Simulation summary

Within r²SCAN with a full core hole, an O atom (neighbours Ga at 1.88 Å (which has 5 O), Zn at 1.97 Å (4 O), Zn at 2.12 Å (4 O), Zn at 2.13 Å (4 O)) in a-InGaZnO₄ (cooling rate 3 K/ps) (defect-free, quenched sample 1, 1 eV broadening, energy scale calibrated to ZnO's measured peak) (remark: not checked against measurements; a learned potential made the glass) is found to have a X-ray absorption cross-section σ at O K-edge peak 1 of 3 of 1.46 Mb, an O K-edge XANES peak height (absolute cross section, 2nd of 3 peaks) of 0.82 Mb and an O K-edge XANES peak cross-section (peak 3 of 3) of 0.41 Mb.